Fe1 Ir3 in Pm-3m, magnesium replacing iron, sublattice concentration 1/8 by GGA-PBEsol (remark: doubtful) -> density of states within about 0.4 eV of the Fermi energy 1.119 states/eV per atom, spin polarization near EF 15.03 %, net spin magnetic moment per cell 9.158 Bohr magnetons, maximum site-projected spin moment 2.438 Bohr magnetons
Ge3 Pb1 Te12 in I4/mmm by GGA-PBEsol -> density of states within about 0.4 eV of the Fermi energy 0.418 states/eV per atom
Al4 Cu1 Ni1 in P-3m1, neutral aluminum vacancy (12-fold site), 24 atoms/cell by LDA -> density of states within about 0.4 eV of the Fermi energy 0.396 states/eV per atom
Zr4AsSe3S2 in C2/m by HSE -> density of states within about 0.4 eV of the Fermi energy 0.310 states/eV per atom
C2 Fe1 Mn5 in Pmn21 by GGA-PBEsol -> density of states within about 0.4 eV of the Fermi energy 1.160 states/eV per atom, energy of mixing ΔE_mix (reference states: Mn3C and Fe3C, both in space group Pnma) -0.948 meV per atom
Ge3 Nb2 Zr3 in P63/mcm, tin replacing germanium, sublattice concentration 1/12 by r²SCAN -> density of states within about 0.4 eV of the Fermi energy 0.548 states/eV per atom
Ga1 N2 Zr3 in P63/mmc, aluminum replacing gallium, sublattice concentration 1/6 by r²SCAN+SOC -> density of states within about 0.4 eV of the Fermi energy 0.409 states/eV per atom
Pt2Se3Te in P2/m, Br substituting for Te, 1 in 4 by rVV10 -> density of states within about 0.4 eV of the Fermi energy 0.380 states/eV per atom
tungsten diphosphide (WP2) in Cmc21 by HSE -> density of states within about 0.4 eV of the Fermi energy 0.123 states/eV per atom
Ni2AuGa in P4/mmm by HSE -> density of states within about 0.4 eV of the Fermi energy 0.300 states/eV per atom
Fe4 Ti1 Zn1 in F-43m, magnesium replacing zinc, sublattice concentration 1/4 by r²SCAN+rVV10 (remark: doubtful) -> density of states within about 0.4 eV of the Fermi energy 0.767 states/eV per atom, spin polarization near EF -44.37 %, net spin magnetic moment per cell 30.19 Bohr magnetons, maximum site-projected spin moment 2.461 Bohr magnetons
In5Ga2As2Sb5 in Cm, Mg substituting for In (site 3 of 5), 1 in 15 by r²SCAN+SOC -> density of states within about 0.4 eV of the Fermi energy 0.116 states/eV per atom
Pd1 Pt1 Sn4 in P4/mmm by GGA-PBEsol -> density of states within about 0.4 eV of the Fermi energy 0.421 states/eV per atom, energy of mixing ΔE_mix (reference states: PtSn2 and PdSn2, both in space group Fm-3m) 3.864 meV per atom
Co1 Pd7 in Fm-3m, silver replacing palladium (next to 2 Co and 10 Pd), sublattice concentration 1/28 by OFR2 -> density of states within about 0.4 eV of the Fermi energy 1.393 states/eV per atom, spin polarization near EF -42.48 %, net spin magnetic moment per cell 18.48 Bohr magnetons, maximum site-projected spin moment 2.230 Bohr magnetons
C1 V2 in P-3m1 by LDA -> density of states within about 0.4 eV of the Fermi energy 0.669 states/eV per atom
Al1 C2 Ge13 in P1, dopants far apart by HSE -> density of states within about 0.4 eV of the Fermi energy 0.118 states/eV per atom
Ga1 Pt4 Sr2 Zn3 in C222, gold replacing zinc (4-fold site), sublattice concentration 1/9 by HSE -> density of states within about 0.4 eV of the Fermi energy 0.265 states/eV per atom
inverse Heusler Mn2CoSi in F-43m by GGA-PBEsol -> density of states within about 0.4 eV of the Fermi energy 0.716 states/eV per atom, spin polarization near EF 70.00 %, maximum site-projected spin moment 2.495 Bohr magnetons, magnetocrystalline anisotropy energy (positive for an easy axis) 0.000 meV per atom, E_MCA/V (easy axis positive) 0.000 MJ/m³, orbital magnetic moment of the most magnetic element 0.012 Bohr magnetons
Au6 Ba2 Ga1 Zn1 in R-3m, cadmium replacing gallium, sublattice concentration 1/4 by HSE -> density of states within about 0.4 eV of the Fermi energy 0.363 states/eV per atom
Au1 Pd2 Sb1 Sn1 in P3m1, gallium replacing tin, sublattice concentration 1/6 by GGA-PBEsol -> density of states within about 0.4 eV of the Fermi energy 0.383 states/eV per atom
Be4B in P4/nmm, Zn substituting for Be (11-fold site), 6.25% Zn by HSE -> density of states within about 0.4 eV of the Fermi energy 0.085 states/eV per atom
SrMg9Ag2 in P6/mmm by r²SCAN -> density of states within about 0.4 eV of the Fermi energy 0.389 states/eV per atom
ordered PtS1.5Se0.5 in Pm by rev-vdW-DF2 -> density of states within about 0.4 eV of the Fermi energy 0.189 states/eV per atom
Au6 Ca3 Ge1 Si5 in Fmm2 by LDA -> density of states within about 0.4 eV of the Fermi energy 0.286 states/eV per atom